crystal; space group; system; functional; result
chalcopyrite copper aluminum telluride; -; magnesium at the copper position (Mg_Cu); r2SCAN+rVV10 with HSE06 band edges; "(+1/-1) level relative to the valence band maximum 1.85 eV; (+1/-1) level's depth below the conduction band minimum 0.41 eV"
Sr3W2O9; C2/c; hydrogen in an interstitial position (H_i), at the chemical potential limit most favorable to the defect; r2SCAN with HSE06 band edges; energy of defect formation with the Fermi level at the gap centre -0.09 eV
Au2InSn; Pmmn; (010) surface, ending in 2 Au over InSn; r²SCAN; workfunction 4.70 eV
Ba2La2Se5; Cmce; (201)-oriented surface, top layer La, then BaSe2, from the bulk band edges; r2SCAN+rVV10; valence band maximum below the vacuum level 4.24 eV
CdI2-type tin(IV) selenide; -; antimony at the tin position (Sb_Sn); r2SCAN+rVV10 with HSE06 band edges; "zero-phonon line for hole capture in charge state 0 0.76 eV; structural relaxation energy after a defect of charge 0 captures a hole 0.21 eV; mean phonon energy ħω for hole capture at q = 0 19 meV; lower limit of the Huang-Rhys parameter for hole capture at q = 0 11.0; classical NMP hole-capture barrier (initial charge state 0) 0.36 eV; Eem (radiative h⁺ capture, initial charge 0) 0.55 eV"
C4H4BrCsN2O3; P21/c; (111)-oriented surface, top layer H, then OHBr, from the bulk band edges; HSE; valence band maximum below the vacuum level 6.64 eV
La5AgZn4; P4/mmm; (001)-oriented surface, top layer half a layer of Ag, then La; r²SCAN; workfunction 3.64 eV
antifluorite magnesium silicide; -; (111)-oriented surface, top layer Mg, then Si, from the bulk band edges; r²SCAN; valence band maximum below the vacuum level 3.24 eV